Al2 As1 In2 P1 Sb2 in Cmm2
functional: GGA-PBEsol
remark: doubtful: the gap is so narrow that the bands may be inverted
directionally averaged hole effective mass (harmonic mean): 0.082 mₑ

Au4 In2 Sb1 in R-3m, (11-20) slab, slab thickness = 5.4 Å
functional: HSE12
E_vac − EF: 4.49 eV

Co2Pt2Ni4SiGe3 in I4mm
functional: r²SCAN
volume per atom: 12.6 A^3/atom

VRh3 in Pm-3m, Bi substituting for Rh, 1 in 24
functional: GGA-PBEsol
substitutional energy: 1.57 eV

Cr2 Hf3 Si4 Ti1 in Amm2
functional: GGA-PBEsol
Ti–neighbour distance averaged over the 15 closest atoms: 2.945 Å

Na3N in Pm-3m, P substituting for N, 1 in 8
functional: r²SCAN
density of states N(E) averaged over approximately EF ± 0.4 eV: 0.569 states/eV per atom

perovskite YGaO3 in Pnma, La substituting for Y, 1 in 8
functional: r²SCAN
calculated widest DOS gap near the Fermi level EF: 4.656 eV
calculated HOMO-LUMO energy gap ΔEHL: 4.656 eV

Sc8Se5S in Immm
functional: GGA-PBEsol
ΔEf: -1.45 eV/atom

Ga1 In1 Mg1 O4 in Imma, germanium incorporated on the indium sublattice (Ge_In), 1/4 substitution
functional: r²SCAN
substitutional energy: 1.51 eV

Sc6CoAg2 in Amm2, Y substituting for Sc (site 2 of 4), 1 in 18
functional: GGA-PBEsol
remark: doubtful: it relaxed to a cell whose proportions differ from the given one's by over 8%
density of states N(E) averaged over approximately EF ± 0.4 eV: 1.392 states/eV per atom

Ba1 In1 Pt2 in P63/mmc, (10-10) slab, slab thickness = 12.0 Å
functional: HSE
remark: doubtful: it includes the strain energy of another functional's geometry
surface energy γ: 1.16 J/m²

rutile germania in P42/mnm, cobalt incorporated on the germanium sublattice (Co_Ge), 1/16 substitution
functional: r²SCAN
remark: doubtful
calculated widest DOS gap near the Fermi level EF: 1.052 eV
measured: undoped GeO2 (rutile, P42/mnm): band gap 4.68 eV

O6 Pt2 Sn1 in C2/m
functional: r²SCAN+D3(BJ)
volume per atom: 12.1 A^3/atom

Sc2FeS4 in I41/amd
functional: GGA-PBEsol
cell parameter a: 7.307 Å
cell length c: 10.33 Å

Fe2 Ga1 Ti1 in Fm-3m, (1 1 0) slab, slab thickness = 6.1 Å
functional: GGA-PBEsol
remark: doubtful
surface energy γ: 2.51 J/m²

V2W3CN4 in P3m1, neutral N vacancy (site 4 of 4), 40-atom cell, from the pure elements
functional: HSE
remark: doubtful: it includes the strain energy of another functional's geometry
formation energy: 1.02 eV